Formula; Space group; Case; Functional; Remark; Result
ordered In₀.₂Ga₀.₈P; R3m; at 1 GPa; GGA-PBEsol; -; directional harmonic mean hole mass ⟨1/mh*⟩⁻¹ 0.256 m0
Al₂Ga₂GeO₈; C2/m; -; GGA-PBEsol; -; directional harmonic mean hole mass ⟨1/mh*⟩⁻¹ 2.961 m0
WMo3Te8; Pmm2; -; optB86b-vdW; -; directional harmonic mean hole mass ⟨1/mh*⟩⁻¹ 1.441 m0
GeC; R3̄m; at 6 GPa; GFN1-xTB (tight binding); doubtful: it relaxed to a cell whose proportions differ from the given one's by over 8%; directional harmonic mean hole mass ⟨1/mh*⟩⁻¹ 0.900 m0
CrNaO₂; C2/m; -; mBJ; -; "directional harmonic mean hole mass ⟨1/mh*⟩⁻¹ 2.969 m0; largest local magnetic moment (spin contribution) 2.727 μB"
ordered AgCl₀.₅I₀.₅; P3m1; -; GGA-PBEsol; -; directional harmonic mean hole mass ⟨1/mh*⟩⁻¹ 0.468 m0
BiAuCl₄; C2/m; -; PBE+rVV10L; doubtful; directional harmonic mean hole mass ⟨1/mh*⟩⁻¹ 1.749 m0
Sn3N4; P31c; -; GGA-PBEsol; doubtful; directional harmonic mean hole mass ⟨1/mh*⟩⁻¹ 1.470 m0
GeSi2; P3m1; -1% uniaxial strain along [0001]; GFN1-xTB (tight binding); -; "directional harmonic mean hole mass ⟨1/mh*⟩⁻¹ 0.270 m0; strain energy per atom 0.929 meV per atom; axial stress under uniaxial loading (tensile positive) -1.313 GPa"
MoSSe; Cm; -; GFN1-xTB (tight binding); doubtful: it relaxed to a cell whose proportions differ from the given one's by over 8%; directional harmonic mean hole mass ⟨1/mh*⟩⁻¹ 1.266 m0
KBaZrNbO6; F-43m; +0.8% biaxial strain in the (001) plane; GGA-PBEsol; doubtful; directional harmonic mean hole mass ⟨1/mh*⟩⁻¹ 1.397 m0
HfSi₅N₈; R3̄m; -; mBJ; -; directional harmonic mean hole mass ⟨1/mh*⟩⁻¹ 0.726 m0